Calculated properties

[DFT-r2SCAN] cubic Co in Fm-3m, No. 225, complex of off-centre F_Co with one O interstitial, 108-site supercell, 2.43 Å apart, sharing no host neighbours, F beside 4 Co, O beside 5 Co: shortest O-Co interatomic distance = 1.91 Å